DFT results

r²SCAN gives Lu- and Ta-codoped o-HfO2 (Pca2₁), Lu at 12.5% and Ta at 12.5% of the cation sublattice (stress-free, one quasi-random Hf24Lu4Ta4O64 cell) a direction-averaged clamped-strain static permittivity of 22.7, a κ along the long axis a (static, fixed strain) of 20.1, a κ along b (static, fixed strain) of 25.1 and a low-frequency dielectric constant along [001], the polar axis, at constant strain of 23.0.

GGA-PBEsol gives polar orthorhombic (Pca21) ZrO2 with Mg on 3.12% of the cation sites and compensating vacancies on 1.56% of the O sites ((111) film at +1% biaxial strain, one quasi-random Zr31MgO63 cell) (remark: not checked against measurements) a direction-averaged clamped-strain static permittivity of 27.5, a static dielectric constant normal to the film at fixed strain of 27.2, a mean high-frequency relative permittivity of 5.42, a κ along the long axis a (static, fixed strain) of 22.9, a κ along b (static, fixed strain) of 29.8 and a low-frequency dielectric constant along [001], the polar axis, at constant strain of 29.7.

r²SCAN+rVV10 with PBEsol's Born charges and ε∞ gives anatase TiO2 with 1 Sc for Ti and 1 Ta for Ti in 8 formula units (lowest arrangement found, stress-free, space group P-42m, the ideal anatase cell's axes a ≤ b, single domain at 0 K and fixed strain) (remark: this method missed its lab check) a Tr(ε_static)/3 of 63.7, a static dielectric constant along a of 84.8, a b-axis static k value of 84.8 and a static dielectric constant along c of 21.7.

r²SCAN+rVV10 gives the tetragonal polymorph of ZrO2 (P42/nmc) with 3.12% of its cation sites taken by Mg and 3.12% by Mo (stress-free, one quasi-random Zr30MgMoO64 cell) (remark: this method missed its lab check) a direction-averaged clamped-strain static permittivity of 44.1, a smallest principal static relative permittivity, strain-clamped of 19.6, an intermediate principal low-frequency dielectric constant at constant strain, ionic plus electronic of 55.1 and a largest principal static dielectric constant at fixed strain of 57.6.

r²SCAN predicts that baddeleyite-type (P21/c) Hf0.5Zr0.5O2 with 1.56% of O sites left empty and no charge compensation of the vacancies (clamped to the polar phase's (001) plane at -2% biaxial strain, in its own lowest orientation, one quasi-random Hf16Zr16O63 cell) (remark: not checked against measurements) has a direction-averaged clamped-strain static permittivity of 18.0, a static ε_zz at fixed strain, z along the film normal, the long axis along z and the twofold axis normal to z of 15.3, a mean high-frequency relative permittivity of 4.90, a smallest principal static relative permittivity, strain-clamped of 14.9, an intermediate principal low-frequency dielectric constant at constant strain, ionic plus electronic of 19.0 and a largest principal static dielectric constant at fixed strain of 20.0.

DFT-LDA predicts that a rutile TiO2 supercell (8 formula units) containing 1 oxygen vacancy and 2 Y substituting for Ti (lowest arrangement found, (110) film clamped to the lattice of MoO2, space group C2, the ideal rutile cell's axes a ≤ b, single domain at 0 K and fixed strain) (remark: the same calculation in r2SCAN+rVV10 missed its lab check; the rutile cell is partly reconstructed; functionals give different space groups; for one orientation of the dopants; undoped rutile TiO2 comes out much too soft) has a Tr(ε_static)/3 of 36.0, a static out-of-plane permittivity of 10.1, a static dielectric constant along a of 41.6, a b-axis static k value of 41.6 and a static dielectric constant along c of 24.8.

r²SCAN+rVV10 with PBEsol's Born charges and ε∞ predicts that anatase TiO2 with 4 F for O and 1 Ti vacancy in 16 formula units (lowest arrangement found, stress-free, space group C2, the ideal anatase cell's axes a ≤ b, single domain at 0 K and fixed strain) (remark: this method missed its lab check) has a Tr(ε_static)/3 of 45.5, a static dielectric constant along a of 56.2, a b-axis static k value of 56.2 and a static dielectric constant along c of 24.2.

GGA-PBEsol predicts that polar Pca2₁ HfO2 containing La on 6.25% of cation sites together with compensating O-site vacancies on 1.56% of O sites ((111) film at 0% biaxial strain, one quasi-random Hf30La2O63 cell) (remark: not checked against measurements) has a direction-averaged clamped-strain static permittivity of 23.4, a static dielectric constant normal to the film at fixed strain of 23.5, a mean high-frequency relative permittivity of 5.11, a κ along the long axis a (static, fixed strain) of 20.9, a κ along b (static, fixed strain) of 25.1 and a low-frequency dielectric constant along [001], the polar axis, at constant strain of 24.1.

GGA-PBEsol gives monoclinic ZrO2 (P21/c) alloyed with Sc and V at 3.12% and 3.12% of the metal sites, respectively (stress-free, one quasi-random Zr30ScVO64 cell) a direction-averaged clamped-strain static permittivity of 22.1, a smallest principal static relative permittivity, strain-clamped of 17.5, an intermediate principal low-frequency dielectric constant at constant strain, ionic plus electronic of 23.2 and a largest principal static dielectric constant at fixed strain of 25.6.

GGA-PBEsol gives perovskite SrTiO3 with 4 La for Sr and 4 Sc for Ti in 8 formula units (one quasi-random cell, stress-free, space group P1, pseudocubic axes a ≤ b ≤ c, single domain at 0 K and fixed strain) (remark: the same calculation in r2SCAN+rVV10 missed its lab check; the cell is polar, so this may be a frozen ferroelectric's response; omits the quantum motion that keeps real SrTiO3 non-polar) a Tr(ε_static)/3 of 50.0, a static dielectric constant along a of 48.9, a b-axis static k value of 53.5 and a static dielectric constant along c of 47.6.

DFT-LDA predicts that tetragonal ZrO2 (P42/nmc) (clamped to the polar phase's (101) plane at -3% biaxial strain, in its own lowest orientation) (remark: the same calculation in r2SCAN+rVV10 missed its lab check) has a direction-averaged clamped-strain static permittivity of 32.0, an out-of-plane static dielectric constant (constant strain, fourfold axis ~45° from the surface normal) of 34.1, a smallest principal static relative permittivity, strain-clamped of 19.5, an intermediate principal low-frequency dielectric constant at constant strain, ionic plus electronic of 33.9 and a largest principal static dielectric constant at fixed strain of 42.6.

r²SCAN+rVV10 gives HfO2 with the monoclinic P21/c structure, Gd acceptors on 6.25% of the cation sublattice, O-site vacancies (1.56%) providing charge compensation (clamped to the polar phase's (111) plane at -1% biaxial strain, in its own lowest orientation, one quasi-random Hf30Gd2O63 cell) (remark: not checked against measurements; the monoclinic phase is strongly distorted) a direction-averaged clamped-strain static permittivity of 23.1, a static out-of-plane κ at fixed strain, long axis ≈55° and twofold axis ≈55° from the film normal, normal within its acute angle of 22.5, a mean high-frequency relative permittivity of 4.54, a smallest principal static relative permittivity, strain-clamped of 16.6, an intermediate principal low-frequency dielectric constant at constant strain, ionic plus electronic of 22.0 and a largest principal static dielectric constant at fixed strain of 30.6.

DFT-LDA predicts that the tetragonal polymorph of HfO2 (P42/nmc) with 6.25% of its cation sites taken by Y and 6.25% by Ta (clamped to the polar phase's (001) plane at -2% biaxial strain, in its own lowest orientation, one quasi-random Hf28Y2Ta2O64 cell) (remark: the same calculation in r2SCAN+rVV10 missed its lab check; the tetragonal cell is distorted, and is tetragonal only on average) has a direction-averaged clamped-strain static permittivity of 33.0, an out-of-plane static permittivity at constant strain, with the four-fold axis perpendicular to the film of 19.9, a smallest principal static relative permittivity, strain-clamped of 19.6, an intermediate principal low-frequency dielectric constant at constant strain, ionic plus electronic of 34.7 and a largest principal static dielectric constant at fixed strain of 44.8.

GGA-PBEsol gives Sn-doped monoclinic ZrO2 (P21/c) with 6.25% of cation sites doped and uncompensated O vacancies on 3.12% of O sites (stress-free, one quasi-random Zr30Sn2O62 cell) (remark: not checked against measurements) a direction-averaged clamped-strain static permittivity of 22.1, a mean high-frequency relative permittivity of 5.57, a smallest principal static relative permittivity, strain-clamped of 18.3, an intermediate principal low-frequency dielectric constant at constant strain, ionic plus electronic of 23.1 and a largest principal static dielectric constant at fixed strain of 24.9.

HSE predicts that monoclinic (P21/c) ZrO2 with Mg on 3.12% of the cation sites and Ta on 6.25% of the cation sites (stress-free, one quasi-random Zr29Ta2MgO64 cell) has a direction-averaged clamped-strain static permittivity of 19.7, a smallest principal static relative permittivity, strain-clamped of 16.4, an intermediate principal low-frequency dielectric constant at constant strain, ionic plus electronic of 20.4 and a largest principal static dielectric constant at fixed strain of 22.1.

r²SCAN+rVV10 with PBEsol's Born charges and ε∞ predicts that a perovskite cell of 4 SrTiO3 units with co-substitution of 1 Sr by La and 1 Ti by Al (lowest arrangement found, (111) film at -2% biaxial strain, space group P1, pseudocubic axes a ≤ b ≤ c, single domain at 0 K and fixed strain) (remark: this method missed its lab check; for one orientation of the dopants; the cell is polar, so this may be a frozen ferroelectric's response; omits the quantum motion that keeps real SrTiO3 non-polar) has a Tr(ε_static)/3 of 65.2, a static out-of-plane permittivity of 71.4, a static dielectric constant along a of 59.4, a b-axis static k value of 90.9 and a static dielectric constant along c of 45.3.